Computed values

triclinic potassium peroxodicarbonate (KCO3) in #2
functional: DFT-r2SCAN
ρ_calc: 2.11 g/cm^3
crystal binding energy relative to isolated atoms: 4.93 eV/atom

rhombohedral Na3BP2 in #167
functional: r²SCAN+rVV10
ρ_calc: 1.77 g/cm^3
formation energy with respect to competing phases: 22 meV atom⁻¹
crystal binding energy relative to isolated atoms: 3.25 eV/atom
experiment: Na3BP2 (monoclinic, P21/c): density 1.696 g/cm³ (single crystal, X-ray density)

orthorhombic MgAu2 in #63
functional: DFT-r2SCAN
ρ_calc: 13.31 g/cm^3
formation energy with respect to competing phases: 4 meV atom⁻¹
crystal binding energy relative to isolated atoms: 3.33 eV/atom
DOS at the Fermi level: 0.26 per eV per atom

orthorhombic YAcSe3 in #62
functional: DFT-r2SCAN
ρ_calc: 6.15 g/cm^3
crystal binding energy relative to isolated atoms: 5.35 eV/atom

tetragonal LaAgSb2 in #129
functional: DFT-r2SCAN
ρ_calc: 7.57 g/cm^3
formation energy with respect to competing phases: -60 meV atom⁻¹
crystal binding energy relative to isolated atoms: 3.82 eV/atom
DOS at the Fermi level: 0.17 per eV per atom

monoclinic tellurium(IV) oxide (TeO2) in #15, no spin
functional: r²SCAN+rVV10
ρ_calc: 5.77 g/cm^3
crystal binding energy relative to isolated atoms: 3.84 eV/atom
experiment: TeO2 (P41212): cohesive energy 3.57 eV per atom (heats of formation); TeO2 (phase not stated): density 5.91 g/cm³ (one of two forms listed, form not named)

monoclinic Y4CdCl12 in #12
functional: r²SCAN+rVV10
ρ_calc: 3.50 g/cm^3
formation energy with respect to competing phases: 47 meV atom⁻¹
crystal binding energy relative to isolated atoms: 4.52 eV/atom

tetragonal cesium metatantalate (CsTaO3) in #129
functional: DFT-r2SCAN
ρ_calc: 6.40 g/cm^3
crystal binding energy relative to isolated atoms: 6.19 eV/atom

tetragonal NaLiO in #129
functional: vdW-DF3-opt2
ρ_calc: 2.53 g/cm^3
formation energy with respect to competing phases: 13 meV atom⁻¹

1T-NbSe2 in P-3m1
functional: DFT-r2SCAN
ρ_calc: 6.02 g/cm^3
formation energy with respect to competing phases: 50 meV atom⁻¹
crystal binding energy relative to isolated atoms: 4.79 eV/atom
DOS at the Fermi level: 0.65 per eV per atom
experiment: NbSe2 (hexagonal, P63/mmc): density 6.3 g/cm³ (298 K)

tetragonal SrZnGeO4 in #82
functional: DFT-PBEsol
ρ_calc: 4.83 g/cm^3

trigonal TiTeSe in #164
functional: r²SCAN+rVV10
ρ_calc: 5.63 g/cm^3
formation energy with respect to competing phases: -4 meV atom⁻¹
crystal binding energy relative to isolated atoms: 4.45 eV/atom
DOS at the Fermi level: 0.31 per eV per atom
experiment: TiTeSe (CdI2 type, P-3m1): density 5.79 g/cm³ (X-ray diffraction)

tetragonal LiPt3Zn2H in #123
functional: DFT-r2SCAN
ρ_calc: 13.99 g/cm^3
formation energy with respect to competing phases: 21 meV atom⁻¹
crystal binding energy relative to isolated atoms: 3.98 eV/atom
DOS at the Fermi level: 0.18 per eV per atom

GeF2 in Ama2, no spin
functional: DFT-r2SCAN
ρ_calc: 3.64 g/cm^3
crystal binding energy relative to isolated atoms: 4.02 eV/atom
experiment: GeF2 (P212121): cohesive energy 4.19 eV per atom (heats of formation); GeF2 (orthorhombic, P212121): density 3.64 g/cm³ (298 K)

monoclinic sodium aluminum hexafluoride (Na3AlF6) in #12
functional: r²SCAN+rVV10
ρ_calc: 2.51 g/cm^3
crystal binding energy relative to isolated atoms: 4.58 eV/atom
experiment: Na3AlF6 (cryolite, P21/c): density 2900 kg/m³ (298 K)

hexagonal Ti2PbC in #194
functional: DFT-r2SCAN
ρ_calc: 8.39 g/cm^3
formation energy with respect to competing phases: -33 meV atom⁻¹
crystal binding energy relative to isolated atoms: 5.63 eV/atom
DOS at the Fermi level: 0.51 per eV per atom
experiment: density 8.55 g/cm³ (theoretical density from lattice parameters)